First-principles data

We ran r2SCAN ΔSCF on r2SCAN+rVV10 geometries on a surface Ta atom (bonded to H and 10 Ta, and to Si of the adsorbate; 0.1 Å above the adsorbate-free surface's top heavy atom; Ta-Ta 2.77 to 3.61 Å, Ta-adsorbate Si 2.54 Å; one of 2 alike) beside reacted Si2H6 (split into H2Si2 (on Ta) and 4 × H (on Ta)) on bare Ta(110) slab (adsorption density 0.81 nm⁻²) (remark: its lab check passed, but had no case like this; other products may be lower) and found that its binding energy of the Ta 4f7/2 photoemission line (zero at the Fermi level, calibrated using one measured line) is 21.84 eV, its Ta 4f7/2 binding energy shift relative to the substrate peak is 0.27 eV, its initial-state Ta 4f7/2 chemical shift referenced to the substrate signal is 0.25 eV and its core-hole screening contribution to the Ta 4f7/2 BE shift relative to the substrate signal is 0.02 eV.